When SrCaAg2AsP (space group P-3m1) (+1.5% biaxial strain in the (0001) plane) is calculated with HSE06, the calculated smallest direct gap is 0.512 eV, the energy relative to the unstrained cell is 5.242 meV/atom and the mean in-plane stress, positive in tension is 2.417 GPa.

We ran r²SCAN on Ge4SeTe3 (space group Cm) (remark: doubtful) and found that its mean electron effective mass is 0.22 m_e.

When Au2CdGeS4 (space group Pmn21) (+1.6% biaxial strain in the (100) plane, other dimensions held) is calculated with PBEsol, the energy relative to the unstrained cell is 2.152 meV/atom and the mean in-plane stress, positive in tension is 1.032 GPa.

We ran HSE06+D3(BJ) on C7H3BrN4 (space group P21, No. 4) (at 1.5 GPa) and found that its calculated band gap is 3.27 eV.

We ran PET-OMat-S (machine-learned potential) on Cr4AgZnS8 (space group F-43m) and found that its formation energy is -0.67 eV/atom.

When Ni5FeCo4 (space group P4/mmm) is calculated with MEAM (force field), the volume is 11.2 Å³/atom.

When Cu2SrGeSb2 (space group P-3m1, No. 164) (under biaxial strain of +1% in the (0001) plane) is calculated with PBEsol, the density of states within about 0.2 eV of the Fermi level is 0.151 states/eV per atom, the energy relative to the unstrained cell is 1.691 meV/atom and the mean in-plane stress, positive in tension is 1.224 GPa.

We ran r²SCAN on DyFe3B2 (space group P6/mmm) (remark: doubtful) and found that its density of states within about 0.2 eV of the Fermi level is 1.039 states/eV per atom.

We ran HSE06 on IrRh4La2As3 (space group P-4m2, No. 115) and found that its calculated band gap is 0.00 eV.

We ran LDA on Pd2NiCo (space group P-6m2, No. 187) and found that its net magnetic moment is 0.81 μB/atom.

We ran PBEsol on Mg2C3 (space group Pnnm, No. 58) (under biaxial strain of -1% in the (001) plane) and found that its volume is 12.3 Å³/atom.

When MnW2Ti (space group P4/nmm, No. 129) is calculated with MGGAC, the reflectance at 589 nm is 54.05 %, the refractive index at 589 nm is 4.056, the extinction coefficient at 589 nm is 3.122, the refractive index at 193 nm is 1.301 and the extinction coefficient at 193 nm is 3.082.

We ran PBEsol on NiTbC2 (space group Amm2, No. 38) and found that its lattice constant a is 3.559 Å, its lattice constant b is 4.488 Å, its lattice constant c is 5.915 Å, its density is 8.495 g/cm³ and its mean distance to the nearest neighbour is 1.817 Å.

We ran SCAN on CuAg2F4 (space group Cmce, No. 64) (under biaxial strain of +1% in the (001) plane) and found that its calculated band gap is 1.15 eV.

When Sc4NO3 (space group Pm-3m, No. 221) is calculated with GAM, the formation energy is -2.15 eV/atom.

We ran MEAM (force field) on FeNb8 (space group Fmmm, No. 69) and found that its lowest optical phonon at the zone centre (negative if imaginary) is 77.84 cm⁻¹.